compound	system	method	remark	piezoelectric constant e33 [C/m²]	piezoelectric constant e31 [C/m²]	piezoelectric constant e15 [C/m²]	piezoelectric constant e31,f of a clamped film [C/m²]
Be and Ti co-doped wurtzite AlN (25% and 25% of cation sites, respectively)	σ = 0, monodomain, single SQS configuration, Al24Be12Ti12N48	GGA-PBEsol	not checked against measurements; linear only in small strains	3.34	-0.43	-0.04	-2.73